DFT results

Crystal, Space group, Case, Theory, Remark, Result
Pb4SnTe5, C2/m, +1% biaxial strain in the (100) plane, PBEsol, doubtful, hole effective mass (harmonic mean over directions) 0.090 mₑ
WGePbO6, "P2, monoclinic", on the lattice of ZrGePbO6, PBEsol, -, mean nearest-neighbour (NN) spacing 1.800 Å; average distance from the W site to its 4 nearest neighbors 1.785 Å